r2SCAN run on VO2, (100) film, about 9 Å thick finished: density of states N(E) averaged over approximately EF ± 0.2 eV = 0.334 states/eV per atom, near-EF spin polarization = 100 %, highest spin magnetic moment among all atomic sites = 1.139 μB
PBE run on BiFeGaMn (Pmn2₁, #31), (100) surface, slab thickness = 8.2 Å finished: density of states N(E) averaged over approximately EF ± 0.2 eV = 0.651 states/eV per atom, near-EF spin polarization = -12.07 %, highest spin magnetic moment among all atomic sites = 3.290 μB
PBEsol run on AuGa, (001) film, about 9 Å thick, with Zn for the outermost Ga (remark: doubtful) finished: density of states N(E) averaged over approximately EF ± 0.2 eV = 0.304 states/eV per atom
r2SCAN+rVV10 run on ThCoSi3 (I4mm), (100) surface, 8.3 Å film finished: density of states N(E) averaged over approximately EF ± 0.2 eV = 0.347 states/eV per atom
PBE run on HgNa (Cmcm, #63), (001) surface, slab thickness = 5.4 Å finished: density of states N(E) averaged over approximately EF ± 0.2 eV = 0.419 states/eV per atom
PBEsol run on AlCoRh (P3m1, #156), (112̄0) surface, slab thickness = 4.0 Å finished: density of states N(E) averaged over approximately EF ± 0.2 eV = 1.149 states/eV per atom, near-EF spin polarization = -50.62 %, highest spin magnetic moment among all atomic sites = 1.667 μB
r2SCAN+rVV10 run on FeMoSi₂ (P2₁, #4) finished: density of states N(E) averaged over approximately EF ± 0.2 eV = 0.549 states/eV per atom, near-EF spin polarization = -35.11 %, highest spin magnetic moment among all atomic sites = 1.827 μB
PBEsol run on Ni₂B (dinickel boride) (I4/mcm, #140), (101) surface, slab thickness = 4.8 Å (remark: doubtful) finished: density of states N(E) averaged over approximately EF ± 0.2 eV = 0.520 states/eV per atom
optB88-vdW run on C54-titanium disilicide finished: density of states N(E) averaged over approximately EF ± 0.2 eV = 0.372 states/eV per atom
LDA run on Cd (elemental cadmium) (I4/mmm, #139), (101) surface, slab thickness = 13.9 Å finished: density of states N(E) averaged over approximately EF ± 0.2 eV = 0.409 states/eV per atom
PBEsol run on Ge₃MoSi₃W₂ (Cm, #8), (010) surface, slab thickness = 7.0 Å finished: density of states N(E) averaged over approximately EF ± 0.2 eV = 0.713 states/eV per atom
PBE run on low-temperature Ir₂LaSi₂, (100) surface, slab thickness = 4.1 Å finished: density of states N(E) averaged over approximately EF ± 0.2 eV = 0.708 states/eV per atom